r2SCAN+rVV10 gives the (170) surface of Mg2Cd3Se5 in Cmc21 a surface energy σ of 0.51 J/m^2. r2SCAN predicts that the (012) surface of Pt2Al in Pmma has a surface energy σ of 1.76 J/m^2. r2SCAN gives CoZr3(01-14) in P-3m1 (remark: perhaps lowered by a distortion) a surface energy σ of 1.42 J/m^2. r2SCAN predicts that SnCu2Th2(041) in Cmmm has a surface energy σ of 1.21 J/m^2. r2SCAN+rVV10 predicts that GaY2Se(10-11) in P63/mmc has a surface energy σ of 0.83 J/m^2. r2SCAN gives Ag16Cu8NiO32P7(100) in P1 (remark: perhaps lowered by a distortion) a surface energy σ of 0.49 J/m^2. r2SCAN+rVV10 predicts that ZnCs3Br5(301) in I4/mcm has a surface energy σ of 0.24 J/m^2. r2SCAN+rVV10 gives α-MgLiP(331) a surface energy σ of 0.92 J/m^2.